Q: What does r2SCAN meta-GGA give for La$_2$Pt$_3$ (Fdd2, No. 43)?
A: The interband part of Im ε(ω) at a photon energy of 0.5 eV is 81, the interband part of Im ε(ω) at a photon energy of 0.75 eV is 50, the interband part of Im ε(ω) at a photon energy of 1 eV is 37, the interband part of Im ε(ω) at a photon energy of 1.25 eV is 33, the interband part of Im ε(ω) at a photon energy of 1.5 eV is 24 and the interband part of Im ε(ω) at a photon energy of 2 eV is 19.

Task: estimate the r2SCAN meta-GGA result for La$_3$Mg$_7$Ir$_4$ (C2/m, No. 12).
Answer: interband part of Im ε(ω) at a photon energy of 3 eV 14 and interband part of Im ε(ω) at a photon energy of 5 eV 5.6

Q: What does r2SCAN meta-GGA give for Y3BiS2 (P-3m1)?
A: The interband part of Im ε(ω) at a photon energy of 3 eV is 6.5 and the interband part of Im ε(ω) at a photon energy of 5 eV is 6.3.

Q: What does r2SCAN meta-GGA give for ScHfPd$_4$Si$_2$ (Amm2, No. 38)?
A: The interband part of Im ε(ω) at a photon energy of 0.5 eV is 43, the interband part of Im ε(ω) at a photon energy of 0.75 eV is 30, the interband part of Im ε(ω) at a photon energy of 1 eV is 21, the interband part of Im ε(ω) at a photon energy of 1.25 eV is 20, the interband part of Im ε(ω) at a photon energy of 1.5 eV is 21 and the interband part of Im ε(ω) at a photon energy of 2 eV is 18.

Q: What does r2SCAN meta-GGA give for Sc$_4$Pd$_{15}$In (P4/mmm, No. 123)?
A: The interband part of Im ε(ω) at a photon energy of 3 eV is 12 and the interband part of Im ε(ω) at a photon energy of 5 eV is 7.0.

Task: estimate the r2SCAN+rVV10 result for LaCu2Sb2O4S2 (I4/mmm).
Answer: interband part of Im ε(ω) at a photon energy of 3 eV 3.3 and interband part of Im ε(ω) at a photon energy of 5 eV 4.4

Task: estimate the r2SCAN meta-GGA result for YPd14Sb (P4/mmm).
Answer: interband part of Im ε(ω) at a photon energy of 3 eV 11 and interband part of Im ε(ω) at a photon energy of 5 eV 6.1

Task: estimate the r2SCAN meta-GGA result for YNi$_4$Ge$_2$ (P4$_2$/mnm, No. 136).
Answer: interband part of Im ε(ω) at a photon energy of 3 eV 8.7 and interband part of Im ε(ω) at a photon energy of 5 eV 7.3

Q: What does r2SCAN+rVV10 give for NiPdTe$_4$ (P2/m, No. 10)?
A: The interband part of Im ε(ω) at a photon energy of 3 eV is 7.6 and the interband part of Im ε(ω) at a photon energy of 5 eV is 4.1.

Q: What does r2SCAN+rVV10 give for La$_8$PSe$_4$S$_3$ (R$\bar{3}$m, No. 166)?
A: The interband part of Im ε(ω) at a photon energy of 0.5 eV is 45, the interband part of Im ε(ω) at a photon energy of 0.75 eV is 30, the interband part of Im ε(ω) at a photon energy of 1 eV is 9.8, the interband part of Im ε(ω) at a photon energy of 1.25 eV is 4.4, the interband part of Im ε(ω) at a photon energy of 1.5 eV is 2.5 and the interband part of Im ε(ω) at a photon energy of 2 eV is 1.7.

Q: What does r2SCAN meta-GGA give for PdCuAuAl (F-43m)?
A: The interband part of Im ε(ω) at a photon energy of 0.5 eV is 11, the interband part of Im ε(ω) at a photon energy of 0.75 eV is 3.3, the interband part of Im ε(ω) at a photon energy of 1 eV is 1.6, the interband part of Im ε(ω) at a photon energy of 1.25 eV is 1.0, the interband part of Im ε(ω) at a photon energy of 1.5 eV is 0.76 and the interband part of Im ε(ω) at a photon energy of 2 eV is 2.8.

Task: estimate the r2SCAN meta-GGA result for Au$_5$Zn$_4$ (Immm, No. 71).
Answer: interband part of Im ε(ω) at a photon energy of 0.5 eV 76, interband part of Im ε(ω) at a photon energy of 0.75 eV 62, interband part of Im ε(ω) at a photon energy of 1 eV 32, interband part of Im ε(ω) at a photon energy of 1.25 eV 18, interband part of Im ε(ω) at a photon energy of 1.5 eV 14 and interband part of Im ε(ω) at a photon energy of 2 eV 8.6

Task: estimate the r2SCAN meta-GGA result for Zr$_3$NiAl$_2$C (Fd$\bar{3}$m, No. 227).
Answer: interband part of Im ε(ω) at a photon energy of 3 eV 13 and interband part of Im ε(ω) at a photon energy of 5 eV 8.4

Task: estimate the r2SCAN meta-GGA result for Ag$_5$ZnGa (P4/mmm, No. 123).
Answer: interband part of Im ε(ω) at a photon energy of 3 eV 3.3 and interband part of Im ε(ω) at a photon energy of 5 eV 4.0

Task: estimate the r2SCAN meta-GGA result for HfTaCAs (P$\bar{3}$m1, No. 164).
Answer: interband part of Im ε(ω) at a photon energy of 0.5 eV 55, interband part of Im ε(ω) at a photon energy of 0.75 eV 54, interband part of Im ε(ω) at a photon energy of 1 eV 39, interband part of Im ε(ω) at a photon energy of 1.25 eV 33, interband part of Im ε(ω) at a photon energy of 1.5 eV 25 and interband part of Im ε(ω) at a photon energy of 2 eV 18

Task: estimate the r2SCAN meta-GGA result for Hf$_2$ZrNi$_4$Ge$_4$ (Immm, No. 71).
Answer: interband part of Im ε(ω) at a photon energy of 3 eV 16 and interband part of Im ε(ω) at a photon energy of 5 eV 12